Computed values

[rev-vdW-DF2//r2SCAN+rVV10] α-cristobalite SiO₂(101) surface with 4.9 Si-H groups per nm², reaction Si-H* + MoOCl4 → Si-(MoOCl4·H)*, simulation cell cross-section 1.63 nm² (remark: not checked against measurements): ΔE_rxn (separated reactants → adsorbed products) = -0.37 eV
[rev-vdW-DF2] decomposition of surface-bound Al(CH₃)₃I to surface-bound Al(CH₃)₃ and iodine adatom on Mo(110) (remark: this method puts whole depositions too far uphill; an adsorbate has partly split; a pose with a barely broken bond is lower): reaction energy E_rxn, non-interacting separate adsorbates = -1.24 eV